{"formula": "gas-phase dissociative electron attachment e⁻ + GeEtCl2 → GeEtCl + Cl⁻", "xc": "PBE0-D3(BJ)//ωB97X-D3(BJ)", "remark": "not checked against measurements", "thermodynamic threshold energy at 0 K [eV]": -0.72}
{"formula": "(0001) face of low quartz (SiO2), initially adsorbate-free and closed by Si–O–Si linkages, with HBr adsorbed to an areal density of 2.8 nm⁻²", "case": "1.44 nm² cell", "xc": "r²SCAN+rVV10", "remark": "a rebuilt layer, which a real surface needn't reach", "pre-modification mean Bader charge of surface O that becomes bonded to 1 added H [e]": -1.68, "avg. Bader partial charge, surface O carrying 1 added H, after modification [e]": -1.49, "initial mean bond distance to back-bonded Si neighbors, intact bonds, for surface O that takes up 1 added H [Å]": 1.622, "mean bond distance from surface O carrying 1 added H to its back-bonded Si neighbours, intact bonds, after modification [Å]": 1.610}
{"formula": "amorphous ternary oxide containing indium and zinc in a mole ratio of 5 to 1", "case": "O atom (bonded to 3 In; to 3 In and 1 Zn without the defect; 2.49 Å from the defect) at interstitial H (charge -1; as H on metal; nearest metals Zn at 1.6 Å, In at 1.9 Å, In at 2.9 Å, Zn at 3.1 Å and In at 3.5 Å)", "xc": "r²SCAN", "remark": "not checked against measurements; a learned potential made the glass; usually not the lowest form at this charge; without the cell's charged background, about 0.2 eV higher per unit of positive charge; with the core hole its sign may differ", "O 1s binding energy shift in the initial-state approximation, relative to the O mean in the pristine film [eV]": 0.09, "initial-state chemical shift of the O 1s XPS binding energy from the same atom's defect-free value [eV]": -0.28}
{"formula": "a-In–Ga–Zn–O with cation ratio In:Ga:Zn = 1:3:6", "case": "Zn atom (bonded to 4 O; 3.49 Å from the defect) at interstitial H (charge -1; as H on metal; nearest metals Zn at 1.6 Å, Zn at 1.6 Å, In at 2.7 Å, Zn at 3.1 Å and Zn at 3.2 Å)", "xc": "HSE06 on r²SCAN geometries", "remark": "such values missed their lab check; a learned potential made the glass; usually not the lowest form at this charge; includes a lasting rearrangement of the glass", "⁶⁷Zn quadrupolar coupling constant C_Q [MHz]": -21.2}